Relaxed structures from a DFT study of these cases:
- a C vacancy with added H near the interface of SiO2 on the polar faces of 4H-SiC
- a C vacancy near the interface of SiO2 on the polar faces of 4H-SiC

They can include metastable forms and reference structures, such as a clean host or a free molecule. Learned potentials proposed many of the starting structures, and made any amorphous part.

A periodic cell (C90H9O63Si120, charge -3), relaxed in r2SCAN:
282
Lattice="11.0972 0 0 -0.4268 11.089 0 -0.8096 0.6209 25.9901" pbc="T T T"
C 4.058 4.636 0.494
C 4.93 1.635 0.632
C 3.167 7.626 0.614
C 10.849 0.11 0.747
C 7.959 1.041 0.721
C 1.883 2.382 0.741
C 0.97 5.301 0.715
C 6.155 6.863 0.685
C 8.273 9.027 0.686
C 2.315 10.56 0.742
C 10.012 3.053 0.767
C 7.03 3.89 0.759
C 9.18 6.067 0.798
C 0.18 8.289 0.785
C 5.301 9.815 0.766
Si 3.622 2.897 1.233
Si 2.751 5.854 1.171
Si 6.596 2.175 1.342
Si 5.737 5.129 1.292
Si 7.852 7.321 1.348
Si 4.876 8.086 1.33
Si 1.891 8.819 1.339
Si 7.03 10.321 1.269
Si 1.458 0.662 1.374
Si 0.604 3.578 1.377
Si 8.734 4.319 1.382
Si -0.228 6.585 1.428
Si 9.982 9.498 1.373
Si 4.032 11.042 1.357
Si 9.63 1.364 1.486
C 3.618 2.899 3.144
C 2.749 5.846 3.107
C 1.468 0.668 3.241
C 6.594 2.151 3.215
C 0.615 3.609 3.241
C 8.734 4.358 3.242
C 5.726 5.112 3.178
C 7.874 7.319 3.219
C 4.877 8.071 3.201
C 1.903 8.806 3.214
C 9.998 9.52 3.243
C 7.034 10.311 3.175
C 4.034 11.036 3.222
C 9.603 1.386 3.309
C -0.224 6.573 3.271
Si 5.308 3.386 3.842
Si 2.336 4.129 3.818
Si 4.447 6.341 3.826
Si 6.589 8.571 3.839
Si 6.17 0.429 3.86
Si 3.184 1.178 3.857
Si 0.21 1.896 3.917
Si 8.302 2.633 3.884
Si 10.444 4.845 3.889
Si 7.436 5.593 3.855
Si 1.494 7.074 3.852
Si 9.58 7.804 3.889
Si 3.605 9.306 3.866
Si 0.618 10.027 3.881
Si 8.725 10.751 3.898
C 6.172 0.416 5.733
C 3.184 1.173 5.739
C 8.306 2.633 5.741
C 5.312 3.38 5.722
C 2.337 4.132 5.705
C 7.439 5.595 5.732
C 4.452 6.342 5.715
C 1.491 7.078 5.734
C 6.589 8.565 5.724
C 3.608 9.303 5.74
C 0.204 1.899 5.777
C 10.441 4.854 5.753
C 9.582 7.809 5.759
C 0.621 10.032 5.761
C 8.725 10.756 5.765
Si 1.488 0.673 6.412
Si 9.582 1.399 6.39
Si 6.589 2.137 6.38
Si 3.611 2.894 6.392
Si 0.641 3.632 6.382
Si 8.727 4.358 6.375
Si 5.725 5.104 6.372
Si 2.759 5.844 6.386
Si -0.218 6.58 6.379
Si 7.86 7.325 6.372
Si 4.881 8.068 6.382
Si 1.911 8.804 6.399
Si 10.01 9.535 6.407
Si 7.012 10.281 6.405
Si 4.04 11.033 6.406
C 9.587 1.392 8.246
C 6.608 2.131 8.213
C 3.597 2.9 8.242
C 0.639 3.634 8.244
C 8.732 4.359 8.233
C 5.721 5.103 8.238
C -0.216 6.588 8.242
C 7.858 7.329 8.234
C 1.487 0.674 8.28
C 2.753 5.848 8.266
C 4.887 8.066 8.26
C 1.91 8.807 8.273
C 10.011 9.537 8.276
C 7.014 10.281 8.276
C 4.04 11.022 8.263
Si 9.158 6.108 8.838
Si 7.875 0.925 8.925
Si 1.916 2.41 8.934
Si 10.036 3.11 8.856
Si 6.991 3.838 8.853
Si 4.018 4.593 8.934
Si 1.052 5.348 8.914
Si 6.154 6.821 8.903
Si 3.188 7.57 8.924
Si 0.205 8.309 8.91
Si 8.291 9.047 8.913
Si 2.358 10.542 8.944
Si -0.651 11.271 8.918
Si 4.898 1.68 9.015
Si 5.298 9.803 8.95
C 10.035 3.097 10.708
C 6.98 3.795 10.682
C 9.157 6.103 10.681
C 7.93 0.89 10.81
C 1.847 2.417 10.817
C 3.996 4.581 10.812
C 1.04 5.346 10.814
C 6.151 6.806 10.793
C 3.188 7.569 10.82
C 0.206 8.301 10.792
C 8.297 9.026 10.798
C 5.298 9.807 10.825
C 2.369 10.556 10.807
C -0.65 11.265 10.802
Si 8.694 4.322 11.111
Si 1.504 0.676 11.405
Si 9.589 1.417 11.442
Si 5.744 5.025 11.379
Si 2.767 5.821 11.445
Si -0.26 6.565 11.394
Si 7.868 7.282 11.386
Si 1.932 8.843 11.415
Si 10.015 9.54 11.393
Si 7.003 10.279 11.426
Si 6.48 1.975 11.486
Si 3.612 2.71 11.537
Si 0.594 3.62 11.451
Si 4.893 8.092 11.455
Si 4.114 11.333 11.548
H 5.16 2.787 11.74
C 8.732 4.328 12.84
C 1.484 0.676 13.279
C 5.805 5.057 13.28
C -0.285 6.536 13.298
C 7.896 7.262 13.29
C 1.881 8.8 13.297
C 10.015 9.553 13.27
C 7.021 10.267 13.328
C 9.593 1.446 13.425
C 0.556 3.628 13.414
C 2.772 5.855 13.36
C 4.913 8.045 13.41
C 6.664 2.152 13.502
C 4.019 10.957 13.511
C 3.546 2.936 13.581
Si 7.628 5.424 13.803
Si 9.592 7.81 13.843
Si 8.353 2.866 13.904
Si 10.193 4.794 13.853
Si 4.543 6.285 13.908
Si 1.425 7.077 13.884
Si 0.622 10.046 13.882
Si 8.723 10.777 13.917
Si 6.166 0.415 13.984
Si 3.18 1.148 13.984
Si 0.225 1.871 13.98
Si 5.343 3.381 13.974
Si 6.652 8.522 13.952
Si 3.562 9.229 14.039
Si 2.242 4.188 14.057
C 8.752 4.434 15.164
H 1.267 7.15 15.336
O 9.533 7.944 15.487
O 0.651 10.199 15.546
O 2.937 1.016 15.64
O 5.528 3.627 15.632
O 4.745 6.16 15.564
O 6.977 8.556 15.605
O 8.731 10.52 15.567
O 5.68 11.421 15.633
O 0.399 1.652 15.666
O 1.918 4.526 15.685
O 3.306 8.895 15.671
Si 8.475 9.007 16.112
Si 1.508 0.54 16.213
H 8.749 4.502 16.249
Si 5.157 4.912 16.515
H 10.378 1.721 17.048
Si 2.37 5.133 17.104
Si 3.066 8.233 17.12
Si 6.212 0.73 17.155
O 2.414 6.747 17.181
O 7.414 1.794 17.35
O 3.852 4.561 17.425
O 4.867 1.446 17.75
O 6.233 5.303 17.673
O 8.726 8.959 17.698
O 4.528 8.178 17.817
O 1.182 11.504 17.835
O 10.008 1.558 17.934
O 6.068 10.427 17.968
O 2.096 9.108 18.098
Si 8.597 2.162 18.371
O 1.483 4.573 18.354
O 8.707 3.781 18.539
O 8.931 6.49 18.722
Si 5.554 9.063 18.668
Si 8.368 8 18.933
Si 1.467 10.336 18.931
Si 4.545 2.208 19.138
O 6.76 8.068 19.089
O 2.98 2.583 19.31
Si 5.848 5.042 19.251
O 5.465 3.483 19.431
Si 8.671 5.084 19.493
Si 1.872 3.694 19.659
O 0.057 10.019 19.66
O 8.176 1.459 19.777
H 4.802 5.926 19.759
O 4.812 9.521 20.026
O 7.196 5.232 20.145
O 0.513 2.998 20.218
O 2.482 10.691 20.179
O 4.97 1.155 20.289
O 9.032 8.602 20.274
O 9.771 4.876 20.66
Si 4.037 10.766 20.674
Si 10.08 9.698 20.813
O 2.426 4.638 20.895
Si 8.665 1.173 21.276
Si -0.536 3.613 21.3
O 9.25 10.993 21.326
O 9.509 2.483 21.743
O 1.046 6.702 21.747
O -0.244 9.028 22.076
O 7.34 0.937 22.202
Si 1.642 5.25 22.178
O 4.495 10.687 22.233
O 0.391 4.233 22.504
Si 0.188 7.64 22.752
Si 5.612 11.534 23.063
O 9.959 6.797 23.191
O 2.521 5.521 23.51
O 5.224 1.589 23.828
O 1.139 7.919 24.037
O 8.834 4.459 24.082
O 4.088 3.704 24.207
O 2.624 1.577 24.348
O 9.771 2.035 24.31
O 5.071 5.994 24.295
O 3.93 8.183 24.255
O 6.667 8.253 24.263
O 2.377 10.113 24.318
O 8.701 10.383 24.318
O 6.156 10.657 24.292
O -0.003 11.24 24.317
Si 9.586 5.877 24.464
Si 3.67 5.181 24.61
Si 4.07 2.211 24.749
Si 5.315 7.515 24.816
Si 2.437 8.561 24.765
Si 7.31 9.676 24.831
Si 1.496 11.318 24.898
Si 9.632 11.627 24.883
Si 8.8 3.123 25.04
O 7.448 2.141 25.306
O -0.096 5.674 25.269
O 8.538 6.763 25.334
H 0.993 3.014 25.637
H 6.252 4.499 25.655
H -0.651 8.864 25.68
H 4.46 10.447 25.664

A periodic cell (C90H9O63Si120, charge -3), relaxed in r2SCAN:
282
Lattice="11.0972 0 0 -0.4268 11.089 0 -0.8096 0.6209 25.9901" pbc="T T T"
C 4.055 4.634 0.492
C 4.927 1.633 0.631
C 3.164 7.623 0.611
C 10.845 0.107 0.746
C 7.956 1.038 0.719
C 1.88 2.379 0.74
C 0.966 5.298 0.713
C 6.153 6.86 0.681
C 8.27 9.025 0.684
C 2.312 10.558 0.739
C 10.009 3.05 0.766
C 7.028 3.887 0.757
C 9.177 6.064 0.796
C 0.176 8.285 0.782
C 5.298 9.813 0.763
Si 3.619 2.895 1.231
Si 2.747 5.851 1.167
Si 6.593 2.173 1.341
Si 5.735 5.126 1.289
Si 7.849 7.318 1.345
Si 4.873 8.083 1.325
Si 1.887 8.816 1.335
Si 7.027 10.318 1.267
Si 1.454 0.659 1.373
Si 0.6 3.576 1.376
Si 8.731 4.316 1.382
Si -0.232 6.582 1.426
Si 9.978 9.496 1.371
Si 4.029 11.039 1.355
Si 9.627 1.362 1.486
C 3.614 2.897 3.143
C 2.745 5.842 3.104
C 1.464 0.666 3.24
C 6.59 2.148 3.214
C 0.611 3.605 3.241
C 8.73 4.354 3.242
C 5.724 5.109 3.175
C 7.871 7.316 3.217
C 4.875 8.067 3.195
C 1.898 8.803 3.21
C 9.995 9.518 3.242
C 7.03 10.308 3.173
C 4.03 11.032 3.22
C 9.599 1.384 3.31
C -0.228 6.569 3.269
Si 5.305 3.383 3.84
Si 2.332 4.125 3.817
Si 4.443 6.337 3.82
Si 1.49 7.07 3.848
Si 6.586 8.568 3.836
Si 6.166 0.426 3.858
Si 3.181 1.175 3.856
Si 0.206 1.893 3.919
Si 8.296 2.63 3.887
Si 10.439 4.841 3.889
Si 7.433 5.591 3.853
Si 9.576 7.802 3.888
Si 3.601 9.3 3.859
Si 0.615 10.025 3.879
Si 8.722 10.749 3.897
C 6.168 0.412 5.731
C 3.181 1.17 5.739
C 8.297 2.629 5.746
C 5.31 3.378 5.72
C 2.333 4.128 5.703
C 7.437 5.593 5.73
C 4.448 6.337 5.708
C 1.485 7.073 5.729
C 6.586 8.562 5.721
C 3.603 9.294 5.731
C 0.198 1.895 5.78
C 10.436 4.849 5.754
C 9.579 7.807 5.758
C 0.619 10.03 5.76
C 8.721 10.753 5.764
Si 1.485 0.671 6.415
Si 9.574 1.396 6.395
Si 6.579 2.133 6.385
Si 3.609 2.893 6.391
Si 0.637 3.629 6.385
Si 8.72 4.355 6.379
Si 5.723 5.102 6.367
Si 2.755 5.84 6.381
Si -0.222 6.576 6.377
Si 7.859 7.324 6.371
Si 4.878 8.061 6.374
Si 1.907 8.798 6.392
Si 10.008 9.534 6.405
Si 7.009 10.278 6.404
Si 4.035 11.022 6.396
C 6.586 2.125 8.227
C 3.599 2.903 8.242
C 0.637 3.632 8.247
C 8.722 4.354 8.237
C 5.721 5.105 8.23
C -0.221 6.584 8.241
C 7.859 7.33 8.233
C 4.033 10.998 8.244
C 1.487 0.676 8.286
C 9.574 1.39 8.251
C 2.75 5.846 8.261
C 4.885 8.053 8.252
C 1.905 8.797 8.265
C 10.011 9.54 8.274
C 7.011 10.278 8.275
Si 9.153 6.103 8.838
Si 7.853 0.927 8.943
Si 1.927 2.418 8.942
Si 10.032 3.107 8.858
Si 6.975 3.835 8.862
Si 4.024 4.604 8.927
Si 1.05 5.347 8.912
Si 6.158 6.817 8.901
Si 3.185 7.566 8.92
Si 0.2 8.306 8.907
Si 8.293 9.051 8.912
Si 5.3 9.781 8.932
Si 2.354 10.527 8.932
Si -0.656 11.277 8.92
Si 4.869 1.648 9.005
C 10.042 3.098 10.711
C 6.948 3.798 10.691
C 9.152 6.099 10.68
C 7.845 0.927 10.821
C 1.935 2.45 10.82
C 4.024 4.669 10.809
C 1.044 5.351 10.813
C 6.173 6.807 10.791
C 3.187 7.576 10.817
C 0.202 8.299 10.789
C 8.31 9.041 10.797
C 5.336 9.727 10.812
C 2.373 10.529 10.796
C -0.651 11.288 10.802
Si 8.68 4.312 11.112
Si 1.531 0.703 11.395
Si 9.546 1.429 11.44
Si 0.62 3.617 11.445
Si 5.767 5.052 11.391
Si 2.76 5.848 11.449
Si -0.264 6.561 11.393
Si 7.881 7.294 11.385
Si 1.923 8.833 11.411
Si 10.025 9.554 11.391
Si 7.013 10.292 11.425
Si 6.243 2.04 11.508
Si 3.787 2.899 11.547
Si 4.904 8.051 11.456
Si 4.185 11.108 11.53
H 3.773 1.341 11.747
C 8.726 4.327 12.839
C 1.496 0.686 13.268
C 5.813 5.072 13.294
C -0.285 6.536 13.296
C 7.903 7.271 13.287
C 1.881 8.799 13.294
C 10.023 9.562 13.268
C 7.024 10.272 13.327
C 9.588 1.451 13.424
C 0.562 3.632 13.408
C 2.773 5.863 13.365
C 4.917 8.041 13.411
C 6.638 2.163 13.515
C 4.029 10.934 13.506
C 3.568 2.963 13.586
Si 10.193 4.792 13.847
Si 7.635 5.433 13.809
Si 9.599 7.816 13.841
Si 8.338 2.864 13.902
Si 4.546 6.29 13.92
Si 1.421 7.08 13.888
Si 6.657 8.526 13.95
Si 0.63 10.054 13.873
Si 8.726 10.783 13.917
Si 6.168 0.418 13.986
Si 3.191 1.156 13.966
Si 0.227 1.877 13.969
Si 5.349 3.396 13.998
Si 3.561 9.216 14.043
Si 2.244 4.194 14.059
C 8.756 4.441 15.162
H 1.26 7.155 15.339
O 9.539 7.949 15.485
O 0.667 10.21 15.537
O 2.954 1.028 15.622
O 4.733 6.174 15.577
O 6.98 8.556 15.603
O 8.734 10.522 15.567
O 5.673 11.413 15.634
O 0.409 1.658 15.656
O 5.541 3.654 15.655
O 1.922 4.531 15.687
O 3.308 8.889 15.674
Si 8.477 9.009 16.11
Si 1.524 0.551 16.201
H 8.757 4.513 16.248
Si 5.155 4.934 16.534
H 10.38 1.728 17.042
Si 2.366 5.137 17.11
Si 3.063 8.233 17.124
Si 6.21 0.727 17.154
O 2.402 6.751 17.188
O 7.418 1.786 17.346
O 3.849 4.574 17.439
O 4.868 1.451 17.748
O 6.225 5.332 17.695
O 8.722 8.958 17.697
O 1.623 0.425 17.823
O 4.525 8.173 17.823
O 10.013 1.569 17.929
O 6.061 10.426 17.97
O 2.095 9.115 18.097
Si 8.597 2.162 18.367
O 1.477 4.569 18.356
O 8.695 3.782 18.539
O 8.927 6.49 18.723
Si 5.551 9.062 18.673
Si 8.367 8.001 18.933
Si 1.469 10.348 18.925
Si 4.549 2.211 19.137
O 6.76 8.071 19.096
O 2.984 2.585 19.312
Si 5.848 5.049 19.271
O 5.469 3.486 19.431
Si 8.669 5.083 19.494
Si 1.872 3.691 19.659
O 0.058 10.036 19.654
O 8.18 1.455 19.773
H 4.801 5.923 19.794
O 4.807 9.519 20.03
O 0.516 2.99 20.221
O 7.199 5.233 20.159
O 2.482 10.702 20.175
O 4.977 1.156 20.286
O 9.038 8.604 20.269
O 9.777 4.873 20.654
Si 4.036 10.77 20.673
Si 10.084 9.702 20.808
O 2.424 4.637 20.895
Si 8.664 1.172 21.274
Si -0.535 3.61 21.299
O 9.251 10.993 21.327
O 9.507 2.483 21.742
O 1.043 6.7 21.745
O -0.24 9.028 22.068
O 7.338 0.937 22.2
Si 1.64 5.249 22.177
O 4.491 10.692 22.233
O 0.389 4.231 22.504
Si 0.186 7.64 22.748
Si 5.611 11.535 23.061
O 9.956 6.798 23.189
O 2.518 5.522 23.509
O 5.224 1.59 23.829
O 1.136 7.918 24.034
O 8.832 4.457 24.081
O 4.083 3.702 24.204
O 2.623 1.574 24.345
O 9.769 2.034 24.309
O 5.069 5.991 24.292
O 3.928 8.18 24.252
O 6.665 8.252 24.26
O 2.375 10.111 24.316
O 8.699 10.381 24.316
O 6.154 10.655 24.288
O -0.006 11.238 24.315
Si 9.583 5.876 24.461
Si 3.667 5.179 24.608
Si 4.067 2.209 24.748
Si 5.313 7.513 24.813
Si 2.435 8.559 24.761
Si 7.308 9.674 24.829
Si 1.493 11.316 24.896
Si 9.629 11.626 24.882
Si 8.798 3.122 25.038
O 7.447 2.138 25.305
O -0.099 5.672 25.267
O 8.533 6.759 25.332
H 0.989 3.012 25.635
H 6.251 4.495 25.653
H -0.656 8.861 25.677
H 4.457 10.445 25.661

A periodic cell (C90H9O63Si120, charge -2, net moment 1 μB), relaxed in r2SCAN:
282
Lattice="11.0972 0 0 -0.4268 11.089 0 -0.8096 0.6209 25.9901" pbc="T T T"
C 4.059 4.631 0.495
C 4.93 1.631 0.634
C 3.168 7.62 0.614
C 10.849 0.106 0.749
C 7.96 1.036 0.722
C 1.884 2.377 0.745
C 0.97 5.296 0.716
C 6.156 6.858 0.685
C 8.273 9.023 0.687
C 2.315 10.556 0.743
C 10.013 3.047 0.77
C 7.032 3.885 0.76
C 9.181 6.062 0.8
C 0.18 8.284 0.786
C 5.302 9.811 0.767
Si 3.623 2.893 1.231
Si 2.751 5.848 1.167
Si 6.596 2.171 1.34
Si 5.738 5.125 1.288
Si 7.852 7.316 1.345
Si 4.876 8.081 1.325
Si 1.891 8.813 1.335
Si 7.031 10.316 1.266
Si 1.458 0.657 1.373
Si 0.605 3.573 1.377
Si 8.736 4.314 1.381
Si -0.228 6.58 1.427
Si 9.981 9.494 1.371
Si 4.032 11.038 1.355
Si 9.631 1.36 1.486
C 3.619 2.894 3.148
C 2.749 5.839 3.11
C 1.468 0.664 3.245
C 6.595 2.146 3.218
C 0.617 3.603 3.247
C 8.736 4.353 3.245
C 5.728 5.107 3.179
C 7.874 7.315 3.22
C 4.878 8.066 3.199
C 1.901 8.8 3.214
C 9.999 9.516 3.245
C 7.034 10.307 3.176
C 4.033 11.03 3.225
C 9.603 1.382 3.313
C -0.224 6.567 3.273
Si 5.309 3.381 3.838
Si 2.339 4.121 3.819
Si 4.447 6.335 3.819
Si 1.494 7.067 3.847
Si 6.59 8.566 3.834
Si 6.17 0.424 3.856
Si 3.185 1.174 3.856
Si 0.21 1.89 3.919
Si 8.301 2.628 3.883
Si 10.445 4.838 3.888
Si 7.438 5.589 3.851
Si 9.58 7.8 3.886
Si 3.604 9.298 3.857
Si 0.618 10.023 3.878
Si 8.725 10.747 3.896
C 6.17 0.412 5.735
C 3.185 1.169 5.746
C 8.304 2.629 5.746
C 5.315 3.377 5.724
C 2.343 4.121 5.716
C 7.442 5.592 5.733
C 4.452 6.336 5.712
C 1.49 7.068 5.733
C 6.588 8.561 5.724
C 3.605 9.292 5.734
C 0.203 1.893 5.785
C 10.445 4.845 5.757
C 9.583 7.805 5.761
C 0.622 10.027 5.764
C 8.723 10.752 5.768
Si 1.488 0.668 6.412
Si 9.578 1.395 6.391
Si 6.588 2.134 6.375
Si 3.62 2.887 6.399
Si 0.644 3.624 6.387
Si 8.729 4.355 6.372
Si 5.728 5.104 6.362
Si 2.76 5.837 6.381
Si -0.218 6.574 6.374
Si 7.862 7.323 6.366
Si 4.88 8.06 6.37
Si 1.908 8.793 6.388
Si 10.01 9.531 6.403
Si 7.011 10.277 6.399
Si 4.037 11.018 6.39
C 6.601 2.131 8.219
C 8.733 4.357 8.237
C 5.725 5.109 8.232
C -0.216 6.58 8.242
C 7.861 7.332 8.235
C 4.033 10.995 8.248
C 1.488 0.672 8.292
C 9.578 1.39 8.254
C 3.623 2.888 8.27
C 0.65 3.624 8.256
C 2.756 5.839 8.268
C 4.884 8.053 8.256
C 1.903 8.791 8.267
C 10.011 9.538 8.278
C 7.009 10.281 8.278
Si 6.989 3.849 8.841
Si 9.158 6.109 8.833
Si 7.859 0.931 8.93
Si 1.941 2.408 8.948
Si 10.041 3.106 8.857
Si 4.032 4.601 8.927
Si 1.054 5.343 8.913
Si 6.16 6.823 8.894
Si 3.184 7.562 8.918
Si 0.195 8.3 8.904
Si 8.291 9.053 8.908
Si 5.297 9.781 8.92
Si 2.343 10.517 8.919
Si -0.658 11.274 8.917
Si 4.916 1.626 9.007
C 10.051 3.1 10.713
C 6.975 3.853 10.678
C 9.152 6.114 10.679
C 7.824 0.95 10.822
C 1.958 2.433 10.839
C 4.029 4.665 10.818
C 1.044 5.347 10.819
C 6.166 6.829 10.788
C 3.178 7.573 10.821
C 0.178 8.29 10.791
C 8.289 9.058 10.798
C 5.307 9.755 10.816
C 2.309 10.492 10.796
C -0.67 11.291 10.804
Si 8.708 4.338 11.111
Si 1.499 0.696 11.405
Si 9.54 1.438 11.446
Si 6.329 2.185 11.443
Si 5.767 5.083 11.391
Si -0.271 6.558 11.399
Si 7.876 7.307 11.388
Si 1.884 8.798 11.419
Si 10.008 9.556 11.395
Si 6.997 10.309 11.431
Si 0.627 3.614 11.456
Si 2.755 5.848 11.457
Si 4.892 8.053 11.462
Si 4.021 10.973 11.512
H 3.997 1.349 11.584
Si 3.765 2.931 11.583
C 8.724 4.334 12.837
C 1.482 0.682 13.273
C 5.807 5.078 13.289
C -0.295 6.535 13.303
C 7.894 7.275 13.288
C 1.867 8.793 13.301
C 10.01 9.563 13.27
C 7.011 10.28 13.328
C 9.577 1.454 13.427
C 0.557 3.63 13.415
C 2.768 5.862 13.372
C 4.908 8.046 13.412
C 6.618 2.172 13.46
C 4.01 10.938 13.468
C 3.561 2.956 13.578
Si 7.629 5.438 13.808
Si 9.589 7.818 13.847
Si 8.33 2.869 13.893
Si 10.185 4.791 13.855
Si 4.54 6.293 13.926
Si 1.409 7.074 13.902
Si 0.614 10.05 13.883
Si 8.716 10.785 13.923
Si 6.157 0.427 13.972
Si 3.17 1.153 13.977
Si 0.217 1.877 13.981
Si 5.344 3.405 13.997
Si 6.65 8.53 13.956
Si 3.548 9.208 14.048
Si 2.232 4.197 14.072
C 8.734 4.433 15.161
H 1.249 7.15 15.351
O 9.528 7.953 15.487
O 0.654 10.207 15.542
O 6.06 0.376 15.609
O 2.948 1.014 15.621
O 5.539 3.653 15.644
O 4.743 6.174 15.574
O 6.972 8.565 15.603
O 8.722 10.526 15.567
O 0.409 1.657 15.659
O 1.919 4.525 15.692
O 3.304 8.904 15.674
Si 8.47 9.014 16.12
Si 1.515 0.545 16.215
H 8.725 4.494 16.247
Si 5.158 4.933 16.537
Si 6.202 0.738 17.146
H 10.377 1.741 17.059
Si 2.365 5.138 17.117
Si 3.062 8.237 17.129
O 2.406 6.753 17.17
O 7.42 1.784 17.333
O 3.849 4.57 17.428
O 6.229 5.328 17.689
O 8.725 8.963 17.7
O 4.865 1.453 17.752
O 4.525 8.173 17.815
O 1.195 11.513 17.829
O 10.005 1.562 17.939
O 6.059 10.418 17.922
O 2.091 9.117 18.094
Si 8.589 2.161 18.372
O 1.478 4.577 18.36
O 8.69 3.782 18.532
O 8.927 6.489 18.715
Si 5.554 9.067 18.658
Si 8.369 7.999 18.936
Si 1.466 10.345 18.936
Si 4.546 2.216 19.143
O 6.76 8.075 19.081
O 2.981 2.591 19.305
Si 5.852 5.051 19.271
O 5.472 3.489 19.423
Si 8.672 5.084 19.491
Si 1.87 3.695 19.666
O 0.054 10.03 19.656
O 8.164 1.454 19.773
H 4.801 5.927 19.782
O 4.818 9.54 20.009
O 0.515 2.991 20.22
O 7.202 5.238 20.156
O 2.484 10.697 20.178
O 4.97 1.165 20.294
O 9.036 8.6 20.272
O 9.78 4.873 20.648
Si 4.038 10.774 20.675
Si 10.081 9.701 20.814
O 2.425 4.639 20.898
Si 8.659 1.172 21.274
Si -0.536 3.61 21.3
O 9.246 10.993 21.321
O 9.502 2.484 21.737
O 1.045 6.702 21.748
O -0.241 9.03 22.072
O 7.337 0.935 22.203
Si 1.639 5.25 22.182
O 4.496 10.683 22.231
O 0.388 4.232 22.504
Si 0.187 7.641 22.752
Si 5.612 11.529 23.064
O 9.958 6.797 23.193
O 2.518 5.519 23.514
O 5.223 1.583 23.832
O 1.137 7.919 24.038
O 8.834 4.456 24.086
O 4.088 3.7 24.208
O 9.772 2.032 24.309
O 5.072 5.988 24.296
O 3.931 8.178 24.256
O 6.67 8.247 24.263
O 2.382 10.111 24.321
O 8.702 10.378 24.319
O 6.156 10.65 24.293
O -0.003 11.233 24.319
O 2.621 1.575 24.351
Si 9.587 5.875 24.463
Si 3.67 5.177 24.608
Si 4.068 2.207 24.748
Si 5.317 7.51 24.813
Si 2.438 8.558 24.762
Si 7.311 9.67 24.829
Si 1.496 11.314 24.897
Si 9.632 11.623 24.881
Si 8.801 3.119 25.039
O 7.451 2.135 25.309
O -0.096 5.668 25.272
O 8.54 6.76 25.337
H 0.993 3.01 25.64
H 6.255 4.494 25.656
H -0.652 8.858 25.681
H 4.46 10.444 25.665
